Computed values

According to MACE-MPA-0 (machine-learned potential), Ta<sub>2</sub>O<sub>5</sub> (space group No. 59) (pressure: 10 GPa) has an enthalpy relative to the I4/mmm phase of -402.6 meV atom⁻¹.

According to SevenNet-0 (machine-learned potential), CuAl<sub>2</sub> (space group No. 123) (pressure: 9 GPa) has an enthalpy relative to the I4/mmm phase of 165.9 meV atom⁻¹.

At the PBE level, Nb<sub>2</sub>S<sub>5</sub> (space group No. 55) (pressure: 7.5 GPa) (remark: doubtful: it includes the strain energy of another functional's geometry) shows an enthalpy relative to the I4/mmm phase of -537.2 meV atom⁻¹.